Calculated properties

Formula, Space group, Functional, Density [g/cm3], Decomposition energy ΔE_d (compound minus competing phases) [meV/atom], Cohesive energy of the solid [eV/atom], Total density of states (TDOS) at E_F [per eV per atom]
Mg2Sb4Te5, R-3m, DFT-PBE, 5.70, 32, 2.70, 0.042
ordered Mg0.5Cd0.5Rh, Fm-3m, DFT-r2SCAN, 9.11, 36, 3.69, 0.56